Q: What does r²SCAN+rVV10 give for the reaction Si-O + HBr → Si-Br + H-O of one molecule with one Si-O bond in fluorinated silica glass (SiOF) at 7 at.% F (simulated as Si36F8O68) (at one 1.62 Å bond picked for a low transition state, with the attacked Si bonded to 1 F and 3 O, and the leaving O to 2 Si at an angle of 133° to the bond, with the molecule beside it, before it reacts) (remark: the glass is a bond-switching model)?
A: The QTAIM charge of the attacked Si center is 3.27 e, the QTAIM charge of the leaving O atom is -1.62 e, the Bader charge on the Br atom of the molecule is -0.13 e and the q_Bader(transferred H) is 0.17 e.

Task: estimate the r²SCAN+rVV10 result for the reaction Si-O + NH3 → Si-NH2 + H-O of one molecule with one Si-O bond in vitreous Zn2SiO4 (at one 1.65 Å bond picked for a low product, with the attacked Si bonded to 4 O, and the leaving O to 1 Si and 2 Zn at angles of 119° and 123° to the bond, before the molecule comes) (remark: a learned potential made the glass).
Answer: QTAIM charge of the attacked Si center 3.22 e and QTAIM charge of the leaving O atom -1.48 e

Q: What does r²SCAN+rVV10 give for the reaction Si-N + CH3OH → Si-OCH3 + H-N of one molecule with one Si-N bond in a-SiBCN (8 at.% H, Si28B24N54C8H10 supercell) (at one 1.84 Å bond picked for a low transition state and for a low product, with the attacked Si bonded to 4 N, and the leaving N to 3 Si at angles of 108° and 129° to the bond, with the molecule beside it, before it reacts) (remark: the glass is a bond-switching model)?
A: The QTAIM charge of the attacked Si center is 3.09 e, the QTAIM charge of the leaving N atom is -2.27 e, the Bader charge on the O atom of the molecule is -1.27 e and the q_Bader(transferred H) is 0.64 e.

Task: estimate the r²SCAN+rVV10 result for the reaction Si-O + CH3OH → Si-OCH3 + H-O of one molecule with one Si-O bond in Si30C10O55H30 supercell representing OSG (SiCOH) with 1 terminal methyl per 3 Si (at one 1.63 Å bond picked for a low product, with the attacked Si bonded to 3 O and 1 C, and the leaving O to 2 Si at an angle of 151° to the bond, at the transition state) (remark: the glass is a bond-switching model).
Answer: QTAIM charge of the attacked Si center 3.16 e, QTAIM charge of the leaving O atom -1.57 e, Bader charge on the O atom of the molecule -1.33 e and q_Bader(transferred H) 0.66 e

Q: What does r²SCAN+rVV10 give for the reaction Si-O + HBr → Si-Br + H-O of one molecule with one Si-O bond in vitreous Si4O5N2 (at one 1.64 Å bond picked for a low transition state and for a low product, with the attacked Si bonded to 3 O and 1 N, and the leaving O to 2 Si at an angle of 94° to the bond, before the molecule comes) (remark: a learned potential made the glass)?
A: The QTAIM charge of the attacked Si center is 3.21 e and the QTAIM charge of the leaving O atom is -1.61 e.

Task: estimate the r²SCAN+rVV10 result for the reaction Si-O + H2 → Si-H + H-O of one molecule with one Si-O bond in borosilicate glass with four B to 15 Si (modelled as Si30B8O72) (at one 1.63 Å bond picked as typical, with the attacked Si bonded to 4 O, and the leaving O to 2 Si at an angle of 124° to the bond, before the molecule comes) (remark: the glass is a bond-switching model).
Answer: QTAIM charge of the attacked Si center 3.25 e and QTAIM charge of the leaving O atom -1.63 e

Q: What does r²SCAN+rVV10 give for the reaction Si-O + CH3OH → Si-OCH3 + H-O of one molecule with one Si-O bond in vitreous La2Si2O7 (at one 1.62 Å bond picked for a low transition state, with the attacked Si bonded to 4 O, and the leaving O to 1 Si and 2 La at angles of 85° and 125° to the bond, before the molecule comes) (remark: a learned potential made the glass)?
A: The QTAIM charge of the attacked Si center is 3.20 e and the QTAIM charge of the leaving O atom is -1.56 e.

Q: What does r²SCAN+rVV10 give for the reaction Si-C + HCl → Si-Cl + H-C of one molecule with one Si-C bond in hydrogenated amorphous SiC with 42 atomic percent hydrogen (simulated as Si40C44H60) (at one 1.9 Å bond picked for a low transition state, with the attacked Si bonded to 4 C, and the leaving C to 4 Si at angles of 84°, 104° and 136° to the bond, before the molecule comes) (remark: the glass is a bond-switching model)?
A: The QTAIM charge of the attacked Si center is 2.78 e and the QTAIM charge of the leaving C atom is -2.71 e.